TaWCSi (space group R3m) by DFT (PBE) => density 12.29 g/cm³, mean distance to the nearest neighbour 2.280 Å, lattice constant a 3.107 Å, lattice constant c 19.64 Å, mean distance from the W site to its 3 nearest neighbours 2.113 Å
Al₄N₃As (space group Pmm2, #25) by DFT (PBE) => density 3.619 g/cm³, mean distance to the nearest neighbour 1.987 Å, lattice constant a 3.237 Å, lattice constant b 6.901 Å, lattice constant c 4.619 Å, mean distance from the Al site to its first shell of neighbours 1.943 Å
TeSnO4 (space group Cmmm) by DFT (PBEsol) => density 6.437 g/cm³, mean distance to the nearest neighbour 2.098 Å, lattice constant a 6.957 Å, lattice constant b 6.973 Å, lattice constant c 3.300 Å, mean distance from the Sn site to its 6 nearest neighbours 2.093 Å
Ti₃Ge₂Si (space group P6₃/mmc, #194) by DFT (PBE) => density 5.062 g/cm³, mean distance to the nearest neighbour 2.582 Å, lattice constant a 3.565 Å, lattice constant c 18.89 Å, mean distance from the Ge site to its 6 nearest neighbours 2.581 Å
AlTiO₃ (space group P3m1, #156) by PBE+D3(BJ) => density 3.814 g/cm³, mean distance to the nearest neighbour 1.855 Å, lattice constant a 3.023 Å, lattice constant c 6.757 Å, mean distance from the Ti site to its 6 nearest neighbours 2.066 Å
ScGa₃O₆ (space group Cm, #8) by DFT (PBEsol) => density 5.205 g/cm³, mean distance to the nearest neighbour 1.879 Å, lattice constant a 12.54 Å, lattice constant b 3.109 Å, lattice constant c 5.885 Å, β of the conventional cell 103.2 °
Hf₇Nb₂ (space group P6̄m2, #187) by DFT (PBE) => density 12.32 g/cm³, mean distance to the nearest neighbour 2.917 Å, lattice constant a 4.944 Å, lattice constant c 9.140 Å, mean distance from the Hf site to its first shell of neighbours 3.153 Å
Pt₃Cd₃Ga₂ (space group Pmm2, #25) by DFT (PBE) => density 11.89 g/cm³, mean distance to the nearest neighbour 2.625 Å, lattice constant a 4.186 Å, lattice constant b 7.281 Å, lattice constant c 4.864 Å, mean distance from the Cd site to its 12 nearest neighbours 3.041 Å
GeMoCSn (space group Pmm2, #25) by DFT (PBEsol) => density 6.610 g/cm³, mean distance to the nearest neighbour 2.160 Å, lattice constant a 3.474 Å, lattice constant b 3.585 Å, lattice constant c 6.037 Å, mean distance from the Mo site to its 2 nearest neighbours 1.980 Å
InSbS₃ (space group R3m, #160) by PBE+D3(BJ) => density 4.835 g/cm³, mean distance to the nearest neighbour 2.635 Å, lattice constant a 3.856 Å, lattice constant c 26.62 Å, mean distance from the S site to its first shell of neighbours 2.715 Å
CsKCdSe₂ (space group P4̄m2, #115) by DFT (PBEsol) => density 4.298 g/cm³, mean distance to the nearest neighbour 2.998 Å, lattice constant a 4.907 Å, lattice constant c 7.097 Å, mean distance from the Cd site to its 4 nearest neighbours 2.789 Å
CrAs (space group P6₃/mmc, #194) by DFT (PBE) => density 6.496 g/cm³, mean distance to the nearest neighbour 2.533 Å, lattice constant a 3.649 Å, lattice constant c 5.628 Å, mean distance from the Cr site to its 8 nearest neighbours 2.603 Å [observed: CrAs (B31 (MnP type), Pnma): density = 6.81 g/cm³]
Sc₂LuAlO₆ (space group P6̄m2, #187) by DFT (PBEsol) => density 5.412 g/cm³, mean distance to the nearest neighbour 2.007 Å, lattice constant a 3.422 Å, lattice constant c 11.73 Å, mean distance from the Lu site to its 5 nearest neighbours 2.071 Å
InBNAs (space group P3m1, #156) by DFT (PBEsol) => density 6.018 g/cm³, mean distance to the nearest neighbour 1.840 Å, lattice constant a 3.434 Å, lattice constant c 5.797 Å, mean distance from the N site to its first shell of neighbours 1.528 Å
MgCr₄O₈ (space group F4̄3m, #216), -1% (001) biaxial strain by DFT (PBE) => density 4.167 g/cm³, mean distance to the nearest neighbour 1.943 Å, shortest distance from O to its first shell of neighbours 1.925 Å, longest distance from O to its first shell of neighbours 2.006 Å, strain normal to the (001) plane 1.088 %
PbAl (space group R3̄m, #166) by DFT (PBE) => density 7.543 g/cm³, mean distance to the nearest neighbour 3.269 Å, lattice constant a 3.365 Å, lattice constant c 15.77 Å, mean distance from the Pb site to its 12 nearest neighbours 3.317 Å
CsCl-type TlI (space group Pm3̄m, #221) by r²SCAN+rVV10 => density 7.448 g/cm³, mean distance to the nearest neighbour 3.634 Å, lattice constant a 4.196 Å, shortest distance from Tl to another atom 3.634 Å [observed: density = 7.45 g/cm³ (cubic, calculated from crystal structure), a = 4.2 Å (cP2)]
ordered Nb₀.₅Ta₀.₅Si (space group Pmmm, #47) by DFT-LDA => density 9.014 g/cm³, mean distance to the nearest neighbour 2.569 Å, lattice constant a 3.506 Å, lattice constant b 3.756 Å, lattice constant c 4.615 Å, mean distance from the Nb site to its 12 nearest neighbours 2.814 Å
RbScPBr (space group R3m, #160) by DFT (PBE) => density 3.495 g/cm³, mean distance to the nearest neighbour 2.890 Å, lattice constant a 4.059 Å, lattice constant c 24.10 Å, mean distance from the Rb site to its 6 nearest neighbours 3.426 Å
Co₂PtSi₆ (space group I4/mmm, #139) by DFT (PBE) => density 6.394 g/cm³, mean distance to the nearest neighbour 2.337 Å, lattice constant a 3.816 Å, lattice constant c 17.17 Å, mean distance from the Pt site to its 8 nearest neighbours 2.514 Å
Li (space group P6₃/mmc, #194) by PBE+D3(BJ) => density 0.629 g/cm³, lattice constant a 2.960 Å, lattice constant c 4.827 Å, mean distance from the Li site to its 12 nearest neighbours 2.959 Å [observed: density = 0.544 g/cm³ (hcp, 78 K, X-ray diffraction), a = 3.111 Å (β (A3, hcp), below 78 K)]
Pb₃C₂Ge (space group P3m1, #156) by rev-vdW-DF2 => density 8.663 g/cm³, mean distance to the nearest neighbour 2.399 Å, lattice constant a 3.710 Å, lattice constant c 23.10 Å, mean distance from the Pb site to its first shell of neighbours 2.301 Å
Si₄Ge₃ (space group C2/m, #12) by DFT (PBE) => density 3.944 g/cm³, mean distance to the nearest neighbour 2.506 Å, lattice constant a 13.56 Å, lattice constant b 3.620 Å, lattice constant c 6.212 Å, β of the conventional cell 114.2 °
Ga₃Sb₂As (space group P3m1, #156) by DFT (PBEsol) => density 5.485 g/cm³, mean distance to the nearest neighbour 2.548 Å, lattice constant a 4.223 Å, lattice constant c 10.34 Å, mean distance from the Sb site to its 4 nearest neighbours 2.619 Å
CuPt-ordered Ga₀.₅Al₀.₅As by DFT (PBE) => density 4.333 g/cm³, mean distance to the nearest neighbour 2.483 Å, lattice constant a 4.058 Å, lattice constant c 19.87 Å, mean distance from the As site to its 4 nearest neighbours 2.485 Å
Pt₄SSeTe₆ (space group P3m1, #156) by rev-vdW-DF2 => density 9.421 g/cm³, mean distance to the nearest neighbour 2.680 Å, lattice constant a 3.791 Å, lattice constant c 23.46 Å, mean distance from the Pt site to its 6 nearest neighbours 2.686 Å
Li₂GeWO₆ (space group P4/m, #83) by DFT (PBEsol) => density 6.009 g/cm³, mean distance to the nearest neighbour 1.978 Å, lattice constant a 5.166 Å, lattice constant c 3.793 Å, mean distance from the Ge site to its 6 nearest neighbours 1.894 Å
cubic PbHfO₃ (space group Pm3̄m, #221), starting symmetry: Pmmm by DFT (PBE) => density 9.941 g/cm³, mean distance to the nearest neighbour 2.257 Å, lattice constant a 4.169 Å, shortest distance from Pb to another atom 2.948 Å
FeVO₃ (space group R3c, #161) by DFT (PBEsol) => density 5.328 g/cm³, mean distance to the nearest neighbour 1.898 Å, lattice constant a 4.921 Å, lattice constant c 13.80 Å, mean distance from the Fe site to its 6 nearest neighbours 2.054 Å
RuNb₂N₃ (space group I4/mmm, #139) by DFT (PBE) => density 8.512 g/cm³, mean distance to the nearest neighbour 2.112 Å, lattice constant a 3.122 Å, lattice constant c 13.17 Å, mean distance from the Ru site to its 6 nearest neighbours 2.210 Å
ScAl₃O₆ (space group Cm, #8) by DFT (PBEsol) => density 3.575 g/cm³, mean distance to the nearest neighbour 1.813 Å, lattice constant a 12.16 Å, lattice constant b 3.022 Å, lattice constant c 5.757 Å, β of the conventional cell 103.1 °
Fe₂Co₃MnNi₂ (space group Pmmm, #47) by DFT (PBEsol) => density 8.807 g/cm³, mean distance to the nearest neighbour 2.433 Å, lattice constant a 3.377 Å, lattice constant b 3.554 Å, mean distance from the Mn site to its 12 nearest neighbours 2.520 Å